We ran DFT (LDA) on La,Si-codoped t-ZrO2 (P42/nmc) with 12.5% La and 6.25% Si on the cation sublattice and 3.12% of O sites vacant for charge compensation (0 GPa, Zr26La4Si2O62 quasirandom supercell, single configuration) (remark: the same calculation in r2SCAN+rVV10 missed its lab check; the tetragonal cell is distorted, and is tetragonal only on average) and found that its mean static dielectric constant at fixed strain is 26.4, its lowest principal static dielectric constant at constant strain is 24.6, its middle eigenvalue of the static dielectric tensor at fixed strain is 25.4 and its maximum principal value of the clamped static dielectric tensor (constant strain) is 29.2.
We ran r²SCAN+rVV10 on tetragonal (P42/nmc) ZrO2 with Sr on 3.12% of the cation sites and compensating vacancies on 1.56% of the O sites (clamped to the polar phase's (001) plane at -3% biaxial strain, in its own lowest orientation, one quasi-random Zr31SrO63 cell) (remark: this method missed its lab check) and found that its mean static dielectric constant at fixed strain is 39.8, its static ε_33^S/ε_0 (axis 3 along both the film normal and the fourfold axis) is 20.1, its lowest principal static dielectric constant at constant strain is 20.0, its middle eigenvalue of the static dielectric tensor at fixed strain is 44.4 and its maximum principal value of the clamped static dielectric tensor (constant strain) is 54.9.